Simulation summary

When TaTiMoAl₈Ni (P3m1) is calculated with TM (remark: doubtful: it includes the strain energy of another functional's geometry), the energy relative to the composition-weighted average of Ta₂MoAl₈Ni and Ti₂MoAl₈Ni in their P3m1 forms is -6.455 meV/atom.